DFT results

crystal	space group	case	functional	remark	result
monoclinic HfO2	P21/c	Re on Hf's site, net spin 2 μB at charge +1 and 3 μB at charge 0	HISS	a lower electronic state was found; the host also self-traps holes; such values missed their lab check	luminescence band width at 0 K for capture of a hole by the defect with charge 0 0.48 eV
amorphous SiO2 with 4.1 OH/nm²	-	reaction O-H* + MoCl5 → O-MoCl4* + HCl at a full inhibitor layer of 2,2,6,6-tetramethyl-3,5-heptanedione (enol) (bound by Hthd + OH* → C11H19O2* + H2O; 1.4 per nm²), 1.45 nm² cell	r2SCAN+rVV10	one patch of a glass that a learned potential made; the reference layer relaxed to a lower form; the slab has a lower form	partial charge of the reacting Mo atom at the transition state from Bader analysis 2.23 e; partial charge of the reacting Cl atom at the transition state from Bader analysis -0.54 e
amorphous In-Ga-Zn-O (In:Ga:Zn = 2:3:1)	-	O atom (bonded to 2 In and 2 Zn at 1.97 to 2.09 Å), defect-free, quenched sample 1	HSE06 on r2SCAN geometries	such values missed their lab check; a learned potential made the glass	¹⁷O QCC (C_Q) 2.90 MHz
fcc Cu(111) / D022 Al3Nb(112) junction	-	listed from the bottom up, matched at 15:3 surface cells, strained by up to 2.1%, each crystal's close-packed rows turned from the last one's by 11°	r2SCAN + Landauer transport	this method missed its lab check on sharp joins of pure metals; an idealized interface; sensitive to the cell, as the crystal has few channels	RA 7.10 fΩ m²; mean electron reflection probability for incidence from the lower Cu 92.9 %; mean electron reflection probability, upper Al3Nb side 20.0 %; area-normalized Landauer conductance 0.07942 ×10¹⁵ S/m²
zinc-blende GeSi	-	substitutional vanadium on the Si site, ordered model, charge -1, 2 unpaired electrons, no free-carrier scattering, 1e20 defects/cm³	HSE06 (partly with r2SCAN force constants) + T-matrix and Boltzmann transport	the same calculation in r2SCAN missed its lab check on dopants that give free carriers; leaves out scattering by the defect's spin or reorientation; from a small supercell, whose images affect the defect strongly; the real, disordered material conducts heat much less well	lattice contribution to thermal conductivity at 300 K including boundary scattering with L_b = 20 nm 7.62 W/(m·K); lattice contribution to thermal conductivity at 300 K including boundary scattering with L_b = 100 nm 15.3 W/(m·K); lattice contribution to thermal conductivity at 300 K including boundary scattering with L_b = 1000 nm 28.1 W/(m·K)
cubic yttrium sesquioxide	Ia-3	Na in an interstitial position, in the lowest form on its migration path	DFT-r2SCAN	a rival form or path lies close; not checked against measurements	relaxation volume of the defect with charge +1, electron chemical potential at the VBM 6.7 Å^3; relaxation volume for q = +1, E_F at the CBM 11.1 Å^3
Ru(0001) with a quarter monolayer of atomic oxygen adsorbed at hcp hollows in a (2×2) arrangement	-	C atom (bonded to 2 O and C) of intact adsorbed CF3COOH, coverage 0.99 per nm²	r2SCAN ΔSCF on r2SCAN+rVV10 geometries	its lab check passed, but had no case like this	C 1s core-level binding energy (CLBE, Fermi-level reference, aligned to one measured peak) 287.68 eV
amorphous InGaZnO4	-	O atom (bonded to 1 Ga and 2 Zn at 1.86 to 2.00 Å), defect-free, quenched sample 1	LAK on r2SCAN geometries	such values missed their lab check; a learned potential made the glass	¹⁷O QCC (C_Q) 4.00 MHz